With r²SCAN+rVV10, we obtain for a B atom occupying a Te lattice site in alpha-Bi₂Te₃ (Wyckoff position 6c, coordinated by 3 Bi and 2 Te at 3.36 Å on average) a nearest-neighbor B-Te distance (charge state +3) of 2.29 Å, an off-center distance of the B dopant, charge state +3 of 2.75 Å, a nearest-neighbor B-Te distance (charge state -1) of 2.30 Å, an off-center distance of the B dopant, charge state -1 of 2.69 Å, a nearest-neighbor B-Bi distance (charge state -2) of 2.38 Å and an off-center distance of the B dopant, charge state -2 of 0.68 Å.